DFT results

transition-state theory on rev-vdW-DF2//r2SCAN+rVV10 gives the reaction OH* + triazole → C2H2N3* + H2O (triazole = 1,2,4-triazole) on a-SiO2 (4.1 OH/nm²) (1.45 nm² slab cell, gas phase at 10 Pa) (remark: this method missed its lab check on sticking probabilities; one patch of a glass that a learned potential made; the slab has a lower form) a Arrhenius activation energy of the reaction from the adsorbed state (250 °C) of 1.36 eV, a log10 of the rate constant of the reaction from the adsorbed state in s⁻¹ (250 °C) of -1.6, a log10 of the reverse rate constant in s⁻¹ (250 °C) of 6.4 and a log10 of the reaction probability per collision (250 °C) of -8.6.
transition-state theory on r2SCAN+rVV10 gives the reaction O-[C3H9Si]* + Mo(NMe2)4 → O-Mo(NMe2)3* + [C3H9Si]NMe2 (Mo(NMe2)4 = tetrakis(dimethylamido)molybdenum) at a full inhibitor layer of (dimethylamino)trimethylsilane (bound by SiMe3(NMe2) + H* → SiC3H9* + C2H7N; 2.7 per nm²) on a-Al2O3 (7.2 OH/nm²) (1.11 nm² slab cell, gas phase at 10 Pa) (remark: not checked against measurements; one patch of a glass that a learned potential made; the slab has a lower form; with estimated vibrations) a Arrhenius activation energy of the reaction from the adsorbed state (250 °C) of 2.18 eV, a log10 of the prefactor of the reaction from the adsorbed state in s⁻¹ (250 °C) of 9.4, a log10 of the rate constant of the reaction from the adsorbed state in s⁻¹ (250 °C) of -11.5, a log10 of the reverse rate constant in s⁻¹ (250 °C) of 10.5 and a log10 of the reaction probability per collision (250 °C) of -25.0.
transition-state theory on r2SCAN+rVV10 predicts that the reaction BuCCH → C6H9* + H* (by C-H scission, opening one of the surface's Si-N bonds; BuCCH = 1-hexyne) on a-Si3N4 slab terminated by NH2 (4.3 nm⁻²) and NH (4.3 nm⁻²) (1.16 nm² slab cell, gas phase at 10 Pa) (remark: this method missed its lab check on sticking probabilities; its edge-sharing tetrahedra may be unusually reactive; one patch of a glass that a learned potential made; the slab has a lower form) has a Arrhenius activation energy of the reaction from the adsorbed state (250 °C) of 1.63 eV, a log10 of the prefactor of the reaction from the adsorbed state in s⁻¹ (250 °C) of 12.1, a log10 of the rate constant of the reaction from the adsorbed state in s⁻¹ (250 °C) of -3.6, a log10 of the reverse rate constant in s⁻¹ (250 °C) of -0.5 and a log10 of the forward rate per site in s⁻¹, ignoring the reverse reaction (250 °C) of -9.8.
transition-state theory on r2SCAN+rVV10 predicts that the reaction Mo(C6H6)2 → C12H11Mo* + H* (by C-H scission) at a full inhibitor layer of bis(dimethylamino)dimethylsilane (bound by SiMe2(NMe2)2 → SiC4H12N* + C2H6N*; 1.3 per nm²) on pristine W(110) (1.48 nm² slab cell, gas phase at 10 Pa) (remark: not checked against measurements; the inhibitors move aside, over an unknown barrier; with estimated vibrations) has a Arrhenius activation energy of the reaction from the adsorbed state (250 °C) of 0.76 eV, a log10 of the prefactor of the reaction from the adsorbed state in s⁻¹ (250 °C) of 11.9, a log10 of the rate constant of the reaction from the adsorbed state in s⁻¹ (250 °C) of 4.6 and a log10 of the reverse rate constant in s⁻¹ (250 °C) of 7.3.